HfZrSe2Te2 (Pm, no. 6) was studied in r2SCAN meta-GGA (remark: doubtful: it includes the strain energy of another functional's geometry), where its formation energy from the elements equals -1.3 eV/atom.